Task: estimate the r²SCAN result for ZrPd5Al (P4/mmm).
Answer: plasma frequency ω_p 4.06 eV, root-mean-square Fermi velocity 7.88 ×10⁵ m/s, λ × ρ_0 24.0 ×10⁻¹⁶ Ω m², lowest plasma frequency ω_p 3.31 eV, maximum plasma energy ħω_p 4.39 eV and best-axis ρλ 20.7 ×10⁻¹⁶ Ω m²

Q: What does r2SCAN+U give for tetragonal Cs1 F4 Fe1 (P4/nmm)?
A: The average Cs Bader charge is 0.93 e, the average Fe Bader charge is 2.15 e and the average F Bader charge is -0.77 e.

Task: estimate the r²SCAN result for monoclinic N2 Na3 Os1 (P2₁/c).
Answer: E_coh (SOC) 3.59 eV per atom

Task: estimate the r²SCAN result for Cu4Zn (I4/m).
Answer: spectral reflectance R(λ) at 450 nm 54 %, spectral reflectance R(λ) at 550 nm 71 %, spectral reflectance R(λ) at 633 nm 92 % and spectral reflectance R(λ) at 650 nm 94 %